formation of Mo(HBr)(NH)Br* from Mo(NH2)Br2* on the Mo/N-terminated (001) surface of β-Mo2N
functional: optB88-vdW//rev-vdW-DF2
remark: this method puts whole depositions too far uphill; the program warned about an electronic state
reaction energy (each species adsorbed separately): 1.82 eV

one CH4 molecule on freestanding O-doped porous monolayer h-BN (one N and the three adjacent atoms removed, O substituting for the 6 rim atoms), in the physisorbed state
functional: r2SCAN+rVV10
distance of its centre of mass from the sheet's mid-plane: 2.44 Å
lateral distance of its centre of mass from the defect's centre: 0.02 Å
Bader charge of the molecule: 0.00 e
shortest distance from the molecule's H to the sheet's O: 2.88 Å
longest C-H bond length in the molecule: 1.091 Å
largest displacement of an atom of the sheet: 0.03 Å